PBE predicts that TlAuTe2 (P4/mbm) has a net magnetic moment μ of 0.00 Bohr magnetons per atom.

r2SCAN predicts that SrInGe (P63/mmc) has a crystal density of 5.40 g/cm^3, an energy above the convex hull of competing phases of 15 meV per atom, an E_coh per atom of 3.27 eV/atom and an electronic density of states at the Fermi level N(E_F) of 0.26 per eV per atom.

r2SCAN+rVV10 gives RaSnSe2S (Pnma) a net magnetic moment μ of 0.00 Bohr magnetons per atom.

r2SCAN+D3 gives RbOH·2H2O (P4mm) a cell volume per atom of 9.6 Å³ per atom.